Computed values

According to DFT (r2SCAN), SrNbVO6 in P-1 has an atomic volume of 14.1 Å^3/atom.
According to r2SCAN+rVV10, CuTaWO7 in P2_1 has an atomic volume of 11.7 Å^3/atom.
According to DFT (r2SCAN), Ca3RuInP4 in Cmc2_1 has an atomic volume of 21.7 Å^3/atom.
At the r2SCAN+rVV10 level, ZrRu2O7 in P2_1/c shows an atomic volume of 10.9 Å^3/atom.
At the DFT (r2SCAN) level, YGaO2 in R-3m shows an atomic volume of 15.6 Å^3/atom.
According to r2SCAN+rVV10, NiZnP in Pnma has an atomic volume of 12.8 Å^3/atom.
According to DFT (r2SCAN), BaSn2AsN in P-3m1 has an atomic volume of 34.1 Å^3/atom.
According to DFT (r2SCAN), Ba2SrFeN3 in Pm has an atomic volume of 21.5 Å^3/atom.